DFT results

AlNiCoNb (F$\bar{4}$3m), (001) in-plane biaxial strain of -1.5% by DFT (LDA) -> magnetic moment 0.00 Bohr magnetons per atom
Ti$_{2}$TaO$_{6}$ (P$\bar{3}$1c) by DFT-HSE06 -> magnetic moment 0.11 Bohr magnetons per atom
Ir$_{3}$V$_{3}$Ge$_{2}$Si (P$\bar{6}$2m), lattice fixed to that of Nb$_{3}$Ir$_{3}$Ge$_{2}$Si by r2SCAN-L -> magnetic moment 0.64 Bohr magnetons per atom
CrCs$_{2}$ClBr$_{5}$ (I4mm), (001) in-plane biaxial strain of +1.2% by rev-vdW-DF2+U -> magnetic moment 0.30 Bohr magnetons per atom
Nb$_{3}$MnSi$_{2}$Sn$_{2}$ (P$\bar{6}$m2) by DFT-PBEsol -> magnetic moment 0.18 Bohr magnetons per atom
CdTi$_{2}$Sc$_{2}$Sb (I4mm) by BLYP -> magnetic moment 0.21 Bohr magnetons per atom
NiCoFe$_{2}$Pd (P4mm) by DFT-r2SCAN -> magnetic moment 1.76 Bohr magnetons per atom
CoPtAl2 (P21) by DFT-PBEsol -> magnetic moment 0.16 Bohr magnetons per atom
VSn4Te10 (P-3m1), -1% uniaxial strain along [11-20] by r2SCAN+D3(BJ) (remark: doubtful: it relaxed to a cell whose proportions differ from the given one's by over 8%) -> magnetic moment 0.10 Bohr magnetons per atom
NiPtMo$_{2}$Si$_{2}$ (F$\bar{4}$3m) by DFT-PBEsol -> magnetic moment 0.15 Bohr magnetons per atom
Cd$_{12}$Gd$_{3}$La (P$\bar{6}$m2) by DFT-PBEsol -> magnetic moment 1.37 Bohr magnetons per atom
BaVF6 (R-3) by DFT (LDA) -> magnetic moment 0.12 Bohr magnetons per atom